{"compound": "NiPtAu2", "space_group": "P4mm", "method": "r2SCAN", "number of electrons in occupied 3d states per Ni atom": 8.7, "centroid of the occupied Ni 3d PDOS (EF = 0) [eV]": -2.00, "number of electrons in occupied 5d states per Pt atom": 9.1, "centroid of the occupied Pt 5d PDOS (EF = 0) [eV]": -3.24, "number of electrons in occupied 5d states per Au atom": 9.7, "centroid of the occupied Au 5d PDOS (EF = 0) [eV]": -4.42}
{"compound": "YPt4CuAl2", "space_group": "R-3m", "method": "r2SCAN", "number of electrons in occupied 3p states per Al atom": 2.2, "centroid of the occupied Al 3p PDOS (EF = 0) [eV]": -4.09}